Computed values

- Sb5/Ta(110), lowest-energy structure found, unreacted with the surface: r2SCAN+rVV10 (remark: this method missed its lab check) binding energy per atom against isolated adatoms (positive if bound) 0.00 eV, energy to detach one atom as an isolated adatom 0.09 eV, binding energy per atom against free atoms (positive if bound) 4.73 eV, energy to split into adsorbed clusters of 3 and 2 atoms 0.09 eV
- HF-covered Si(110):H (one H atop each top-layer Si atom, 1.6 adsorbed HF per nm²), reaction HF(g) → HF(surface, split or whole), 1.25 nm² supercell: HSE06//r2SCAN+rVV10 (remark: r2SCAN+rVV10 missed its lab check on metals; a rebuilt layer, which a real surface needn't reach) mean reaction energy (from zero up to this coverage) -0.80 eV, mean reaction energy (from 0.8 per nm² up to this coverage) -1.09 eV